crystal  theory  remark  enthalpy of mixing ΔH$_{mix}$ with respect to pure Fm$\bar{3}$m palladium and Fm$\bar{3}$m copper [meV/atom]
L10 CuPd  DFT (PBEsol)  doubtful: the cell and its end members may not have kept one structure  -113.4